Simulation summary

| Formula | Symmetry | Case | Method | Remark | Result |
|---|---|---|---|---|---|
| C2HCl5 | Pnma, orthorhombic | pressure: 1.5 GPa | PBE0-1/3+SOC | - | calculated smallest direct gap 7.533 eV |
| C14H12N2O4 | P-1, triclinic | pressure: 6 GPa | HSE06+D3(BJ) | - | calculated smallest direct gap 3.370 eV; hole mass (harmonic mean over directions) 1.841 m_e |
| Nb2Pt2Se5Te3 | P3m1, trigonal | - | HSE06+D3(BJ) | doubtful: it includes the strain energy of another functional's geometry | energy of formation -0.54 eV/atom |
| Fe2PdNi5 | Pmmm, orthorhombic | - | PBEsol | - | density 9.472 g/cm³; mean distance to the nearest neighbour 2.473 Å; lattice constant a 3.545 Å; lattice constant b 3.564 Å; lattice constant c 7.099 Å; mean distance from the Pd site to its 12 nearest neighbours 2.545 Å |
| Ba3Ga2Ge2 | Immm, orthorhombic | +2.4% biaxial strain in (001), no Poisson relaxation | r²SCAN | - | density of states within about 0.2 eV of the Fermi level 0.315 states/eV per atom; mean in-plane stress, positive in tension 2.031 GPa |
| Hf4PtPd | P4/mmm, tetragonal | +0.75% (001) biaxial strain | MACE-MPA-0 (machine-learned potential) | - | energy relative to the unstrained cell 1.064 meV/atom; mean in-plane stress, positive in tension 1.185 GPa |
| tantalum arsenide (TaAs) | I41md, tetragonal | sheared by +3.6% between the [110] and [001] axes | HSEsol | - | energy relative to the unstrained cell 6.275 meV/atom; shear stress 3.570 GPa |
| Sr2Pd2TeSeO12 | C2, monoclinic | - | MACE-MPA-0 (machine-learned potential) | without LO-TO splitting | top optical phonon 627 cm-1 |
| C18H4F4N4S4 | P-1 | at 3 GPa | rVV10 | - | mean electron mass 1.43 m_e |
| Li8Pb | I4/mmm, tetragonal | - | PET-OMat-S (machine-learned potential) | without LO-TO splitting | top optical phonon 330 cm-1 |
| PtPd2Ni6 | C2/m, monoclinic | - | MACE-MPA-0 (machine-learned potential) | - | energy of formation -0.01 eV/atom |
| Hf3TaSiGe | Ama2, orthorhombic | - | vdW-DF3-opt2 | - | density of states within about 0.4 eV of the Fermi level 0.423 states/eV per atom |
| KRhAu3C6N6 | P312, trigonal | - | r²SCAN | - | volume 18.1 Å³/atom |
| Ag3LaGa2O6 | C2/m, monoclinic | +2% axial strain along [100] at fixed cross-section | HSE06 | - | calculated band gap 2.20 eV |
| Hf3ZrRu4 | C2/m, monoclinic | - | HSEsol | - | density of states within about 0.4 eV of the Fermi level 0.163 states/eV per atom |
| Lu2AsO2 | I4/mmm, tetragonal | - | HSE06 | - | calculated band gap 0.00 eV |
| Pt2PdNi4 | R3m | spins ferromagnetic | PBEsol | - | energy of formation 0.06 eV/atom |
| wurtzite lithium bromide | - | pressure: 3 GPa | WC | - | mean electron mass 0.39 m_e |
| Rh2CoBi | I4/mmm, tetragonal | 120° spiral magnetic order | PBEsol | - | density of states within about 0.4 eV of the Fermi level 1.026 states/eV per atom; largest spin moment on one atom 1.632 μB; energy relative to the parallel start 75.23 meV per Co atom |
| CuAl | Pm-3m, cubic | same cell size and shape as NiAl | PET-OMat-S (machine-learned potential) | without LO-TO splitting | top optical phonon 301 cm-1 |
| L12 Pt3Al | - | -1.6% (110) biaxial strain | PBEsol | - | density of states within about 0.2 eV of the Fermi level 0.635 states/eV per atom; mean Fermi velocity 3.935 10⁵ m/s; energy relative to the unstrained cell 10.44 meV/atom; mean in-plane stress, positive in tension -7.184 GPa |
| Nb2CoSb | P21/m, monoclinic | - | PBEsol | - | net moment 0.18 μB/atom |
| LaTaN2O | Fmmm, orthorhombic | ε_[100] = -3%, uniaxial | r²SCAN | - | volume 12.9 Å³/atom |
| In3Al3As5Sb | P3m1, trigonal | - | PET-MAD-S 1.6 (machine-learned potential) | - | energy of formation -0.41 eV/atom |